Computed values

Task: estimate the DFT-r2SCAN result for Ti7Ta2 (P-62m).
Answer: calculated energy band gap 0.0 eV

Task: estimate the r²SCAN+rVV10 result for SrLaO2I (#63).
Answer: density 5.34 g/cm3, signed distance to the hull of all other phases (positive above) -30 meV per atom and atomisation energy per atom 5.78 eV atom⁻¹

Q: What does DFT-PBE give for LaMn2Ge2 (#139)?
A: The average volume per atom is 19 Å³/atom.

Q: What does DFT-PBE give for La5V4N10 (#139)?
A: The rigidity modulus is 94 GPa and the modulus of elasticity is 233 GPa.

Task: estimate the r²SCAN+rVV10 result for CsInBr3 (P-3m1).
Answer: average volume per atom 40 Å³/atom

Task: estimate the DFT-r2SCAN result for Ta2VPN (#63).
Answer: largest local moment 0.80 μB, saturation magnetisation μ_0M_s 0.00 T, magnitude of the spin polarisation P at the Fermi energy 0.0 % and magnetic energy difference ΔE = E_other − EFM (lowest-energy other order) -19 meV per magnetic atom

Q: What does r²SCAN, at 300 K with vibrations give for Th2TiGeO8 (#119)?
A: The r2SCAN volume at 300 K including vibrational effects is 14.73 Å³/atom.

Task: estimate the HSE06+D3 result for Pb4BiO4(PO4) (P-1).
Answer: magnetization M 0.0 Bohr magnetons per atom

Task: estimate the r²SCAN+rVV10 result for LiCu3I4 (P-43m).
Answer: formation energy from the elements -0.5 eV atom⁻¹

Task: estimate the r²SCAN+U result for MnFeAsO6 (#102).
Answer: average volume per atom 10 Å³/atom

Q: What does DFT-r2SCAN give for Rb2LiGdCl6 (#225)?
A: The average volume per atom is 28 Å³/atom.

Task: estimate the DFT-r2SCAN result for monoclinic ReO2 (#14).
Answer: calculated energy band gap 0.0 eV